Calculated properties

According to PBEsol + transition-state theory with r2SCAN vibrations, niobium trialuminide in I4/mmm, no. 139 (TiAl3-type (D0_22), 0.2 at.% Nb-rich) (remark: the same calculation in r2SCAN missed its lab check on diffusion in compounds; leaves out a mechanism that could be faster; a lower path may exist) has a Arrhenius activation energy at 300 °C of the net-transport (not tracer) diffusivity of Al (along c) of 2.76 eV, a log10 of the net-transport (not tracer) diffusivity of Al in cm²/s at 100 °C (along c) of -38.8, a log10 of the net-transport (not tracer) diffusivity of Al in cm²/s at 300 °C (along c) of -25.8 and a log10 of the net-transport (not tracer) diffusivity of Al in cm²/s at 400 °C (along c) of -22.2.